Formula  Case  Method  Remark  Result
an O vacancy with 2 N in place of 2 O beside it near the interface of amorphous SiO2 on amorphous InGaZnO4 (model 2)  0.5 Å into the amorphous InGaZnO4 from interface 2  HISS  one site in one model; one charge is only metastable; the defect moves or rebonds away from this site; includes a wider rearrangement of the stack; the same calculation in HSE06 missed its lab check  (0/-1) charge transition level above the a-InGaZnO₄ VBM 5.50 eV
single oxygen vacancy flanked by 2 N that substitute for 2 O, near the interface of amorphous Al₂O₃ on amorphous InGaZnO₄  2.0 Å into the amorphous Al2O3 from interface 1  HSE06  one site in one model; one charge is only metastable; the glass itself may hold the carrier; includes a wider rearrangement of the stack; this method missed its lab check  (+1/0) charge transition level above the a-InGaZnO₄ VBM 3.01 eV